Computed values

compound, space group, functional, bulk resistivity at room temperature [micro-ohm cm]
NaRe3O9, P-3m1, r²SCAN, 6.2
epsilon-NiIn, -, r²SCAN, 8.2